Calculated properties

the reaction SiH3Cl* → SiH2Cl* + H* on Si-terminated tetragonal WSi2(112) / harmonic transition-state theory on optB88-vdW//rev-vdW-DF2 (remark: the same calculation in rev-vdW-DF2 missed its lab check on barriers; the saddle is mainly another motion than the bond's breaking) / base-10 logarithm of the forward reaction rate constant in s⁻¹ at 200 °C 8.1 / base-10 logarithm of the forward reaction rate constant in s⁻¹ at 300 °C 8.6 / base-10 logarithm of the forward reaction rate constant in s⁻¹ at 400 °C 9.0 / log10 of the reverse reaction rate per site in s⁻¹ at unit coverages and 300 °C -0.7 / common logarithm of the reaction probability per molecule striking the surface from the gas at 300 °C -3.2